First-principles data

cesium plutonyl chloride (Cs2PuO2Cl4) in #12 was studied in r2SCAN+rVV10, where its energy of formation equals -2.38 eV/atom.